Task: estimate the DFT (r2SCAN) result for a free-standing 3.1 nm thick (0001) film of Al3Ir [P63/mmc] (24 atomic layers, both faces Al-terminated and cut 1.32 Å above the next Al/Ir layer, 300 K, current along [11-20], by projection on atomic spheres) (remark: magnetic here, unlike the bulk, perhaps spuriously).
Answer: share of the ballistic conductance (layer 7 from the top, Al) 0.7 %, share of the ballistic conductance (layer 8 from the top, Al/Ir) 8.1 %, share of the ballistic conductance (layer 9 from the top, Al) 0.9 %, share of the ballistic conductance (layer 10 from the top, Al) 0.9 %, share of the ballistic conductance (layer 11 from the top, Al/Ir) 9.1 % and share of the ballistic conductance (layer 12 from the top, Al) 1.0 %

Task: estimate the DFT (r2SCAN) result for a substrate-free layer, 0.87 nm thick, parallel to the (111) plane of titanium disilicide (TiSi2) [Fddd, orthorhombic] (with a the shortest axis and c the longest, 14 atomic layers, both faces Si-terminated and cut 0.28 Å above the next Si layer, with 4.4 H atoms/nm² adsorbed in an ordered layer on the top face, 300 K, current along [1-10], by projection on atomic spheres).
Answer: share of the ballistic conductance (layer 6 from the top, Si) 1.4 %, share of the ballistic conductance (layer 7 from the top, Si) 2.0 %, share of the ballistic conductance (layer 8 from the top, Si) 2.2 %, share of the ballistic conductance (layer 9 from the top, Si) 1.9 %, share of the ballistic conductance (layer 10 from the top, Ti) 20.6 % and share of the ballistic conductance (layer 11 from the top, Ti) 20.4 %

Task: estimate the DFT (r2SCAN) result for a free-standing wire, 1.16 nm across and running along [2-1-10], of titanium (Ti) [P6_3/mmc, hexagonal] (18 atoms per repeat, 300 K, current along the wire, by projection on atomic spheres) (remark: partly reconstructed from the ideal cut; a lower magnetic state may have been missed; magnetic here, unlike the bulk, perhaps spuriously).
Answer: share of the ballistic conductance (on the undercoordinated atoms) 71.0 %

Task: estimate the DFT (r2SCAN) result for a substrate-free layer, 0.76 nm thick, parallel to the (111) plane of cobalt monosilicide (CoSi) [P2_13, cubic] (12 atomic layers, unlike faces with the top one Co-terminated and cut 0.71 Å above the next Si layer, with 3 N atoms/nm² adsorbed in an ordered layer on the top face, 300 K, current along [10-1], by projection on atomic spheres) (remark: magnetic here, unlike the bulk, perhaps spuriously; functionals differ widely on its moments).
Answer: share of the ballistic conductance (layer 6 from the top, Si) 2.4 %, share of the ballistic conductance (layer 7 from the top, Co) 18.5 %, share of the ballistic conductance (layer 8 from the top, Si) 0.8 %, share of the ballistic conductance (layer 9 from the top, Co) 5.0 %, share of the ballistic conductance (layer 10 from the top, Si) 2.8 % and share of the ballistic conductance (layer 11 from the top, Co) 20.1 %

Task: estimate the DFT (r2SCAN) result for a substrate-free layer, 2.94 nm thick, parallel to the (110) plane of moly disilicide (MoSi2) [I4/mmm, tetragonal] (13 atomic layers, with 5.6 N atoms/nm² adsorbed in an ordered layer on the top face, 300 K, current along [1-1-1], by projection on atomic spheres).
Answer: share of the ballistic conductance (layer 12 from the top, Mo/Si) 6.2 % and share of the ballistic conductance (layer 13 from the top, Mo/Si) 31.3 %

Task: estimate the DFT (r2SCAN) result for a free-standing wire, 0.87 nm across and running along [010], of palladium monosilicide (PdSi) [Pnma, orthorhombic] (14 atoms per repeat, as Pd7Si7, 300 K, current along the wire, by projection on atomic spheres).
Answer: share of the ballistic conductance (on the undercoordinated atoms) 84.0 %

Q: What does DFT (r2SCAN) give for a substrate-free layer, 1.07 nm thick, parallel to the (10-11) plane of vanadium disilicide (VSi2) [P6_222, hexagonal] (23 atomic layers, both faces Si-terminated and cut 0.60 Å above the next Si layer, 300 K, current along [1-210], by projection on atomic spheres) (remark: magnetic here, unlike the bulk, perhaps spuriously; functionals differ widely on its moments)?
A: The share of the ballistic conductance (layer 13 from the top, V/Si) is 9.3 %, the share of the ballistic conductance (layer 14 from the top, Si) is 0.4 %, the share of the ballistic conductance (layer 15 from the top, Si) is 0.5 %, the share of the ballistic conductance (layer 16 from the top, Si) is 0.6 %, the share of the ballistic conductance (layer 17 from the top, Si) is 0.5 % and the share of the ballistic conductance (layer 18 from the top, V/Si) is 12.4 %.

Q: What does DFT (r2SCAN) give for a free-standing 3.92 nm thick (0001) film of Ta2N [P-3m1] (24 atomic layers, both faces Ta-terminated and cut 1.26 Å above the next N layer, 300 K, current along [11-20], by projection on atomic spheres)?
A: The share of the ballistic conductance (layer 1 from the top, Ta) is 5.0 %, the share of the ballistic conductance (layer 2 from the top, N) is 0.9 %, the share of the ballistic conductance (layer 3 from the top, Ta) is 5.1 %, the share of the ballistic conductance (layer 4 from the top, Ta) is 4.9 %, the share of the ballistic conductance (layer 5 from the top, N) is 1.0 % and the share of the ballistic conductance (layer 6 from the top, Ta) is 6.7 %.

Task: estimate the DFT (r2SCAN) result for a substrate-free layer, 1.2 nm thick, parallel to the (11-20) plane of Ni2Al3 [P-3m1, trigonal] (6 atomic layers, 300 K, current along [0001], by projection on atomic spheres).
Answer: share of the ballistic conductance (layer 1 from the top, Al/Ni) 20.9 %, share of the ballistic conductance (layer 2 from the top, Al/Ni) 16.3 % and share of the ballistic conductance (layer 3 from the top, Al/Ni) 12.8 %

Task: estimate the DFT (r2SCAN) result for a free-standing 0.72 nm thick (0001) film of TaN [P-6m2] (5 atomic layers, both faces Ta-terminated, with 6.7 H atoms/nm² adsorbed in an ordered layer on the top face, 300 K, current along [11-20], by projection on atomic spheres) (remark: magnetic here, unlike the bulk, perhaps spuriously; functionals differ widely on its moments; not relaxed again in its lowest spin state; another spin state competes).
Answer: share of the ballistic conductance (on the adsorbed H) 0.0 %, share of the ballistic conductance (layer 1 from the top, Ta) 13.6 %, share of the ballistic conductance (layer 2 from the top, N) 1.2 %, share of the ballistic conductance (layer 3 from the top, Ta) 7.3 %, share of the ballistic conductance (layer 4 from the top, N) 3.0 % and share of the ballistic conductance (layer 5 from the top, Ta) 74.9 %

Q: What does DFT (r2SCAN) give for a free-standing wire, 2.04 nm across and running along [010], of nickel monosilicide (NiSi) [Pnma, orthorhombic] (92 atoms per repeat, as Ni46Si46, 300 K, current along the wire, by projection on atomic spheres)?
A: The share of the ballistic conductance (on the undercoordinated atoms) is 48.0 %.